Compound  Case  Theory  Remark  Binding energy (positive if bound) relative to interstitial H 4.9 Å into the 4H-SiC (Fermi level at the VBM of 4H-SiC) [eV]  Binding energy (positive if bound) relative to interstitial H 4.9 Å into the 4H-SiC (Fermi level at mid-gap of 4H-SiC) [eV]  Binding energy (positive if bound) relative to interstitial H 4.9 Å into the 4H-SiC (Fermi level at the CBM of 4H-SiC) [eV]
C on Si's site with added H near the interface of nitrided SiO2 on the polar faces of 4H-SiC  nitrided SiO₂/4H-SiC interface 1 (Si face, (0001)), 5.8 Å into the 4H-SiC  DFT-r2SCAN  one site in one model; not checked against measurements  1.95  2.17  1.31